DFT results

RPBE run on Cl substituting for Si at the Σ9 (221)[1-10] symmetric tilt grain boundary in fluorite CoSi2, solute concentration at the boundary of 1 atom/1.27 nm² (remark: not checked against measurements) finished: segregation energy from a substitutional site in bulk CoSi2 (negative if bound) (most stable site) = -0.90 eV